Simulation summary

r²SCAN shifted to the HSE06 gap predicts that RuLi$_4$SbO$_6$ (C2, No. 5) has a long-wavelength index of refraction of 2.05, an ε$_{inf}$ of 4.22, a n at 589 nm of 2.29, a long-wavelength Δn of 0.252, a 589 nm birefringence of 0.533 and an absorption threshold for vertical transitions at α = 1 μm⁻¹ of 2.28 eV.

r²SCAN+rVV10 gives C12H16O4 (P-1) a ΔE(VB1–VB2) of 0.12 eV.